hydroxylated m-ZrO$_2$($\bar{1}$11) with 4.5 bridging OH groups per nm², reaction O-H* + O-Zr(C5H5)(NMe2)2* → (O)2Zr(C5H5)(NMe2)* + HNMe2 (later ligand exchange; following O-H* + ZrCp(NMe2)3 → O-Zr(C5H5)(NMe2)2* + HNMe2; the grafted Zr is bonded to two O of the surface), in-plane supercell area 1.33 nm²; r2SCAN+rVV10 (remark: may be largely strain); Zr-O internuclear distance across the new bond in the optimized product structure: 2.00 Å
silanol-terminated SiO$_2$(101) in the α-cristobalite structure, α$_{OH}$ = 4.9 OH/nm² (single silanols only), reaction O-H* + ZrCl4 → O-ZrCl3* + HCl (first ligand exchange), in-plane supercell area 1.63 nm²; r2SCAN+rVV10; Zr-O internuclear distance across the new bond in the optimized product structure: 1.96 Å